{"formula": "KPbF3", "sg": "P213", "xc": "r2SCAN meta-GGA", "enthalpy of formation [eV atom⁻¹]": -2.7}
{"formula": "zirconium palladium silicide ZrPd2Si2", "sg": "I4/mmm", "xc": "r2SCAN meta-GGA", "total magnetic moment per atom [μB per atom]": 0.0}
{"formula": "cesium tin selenide Cs2Sn2Se5", "sg": "C2", "xc": "r2SCAN+rVV10", "D_calc [g/cm^3]": 4.81, "formation energy ΔEcp relative to the most competing phases [meV atom⁻¹]": 23, "atomization energy per atom [eV atom⁻¹]": 3.32}
{"formula": "sodium cobalt oxide NaCo3O6", "sg": "C2/m", "xc": "r2SCAN+rVV10", "enthalpy of formation [eV atom⁻¹]": -1.4}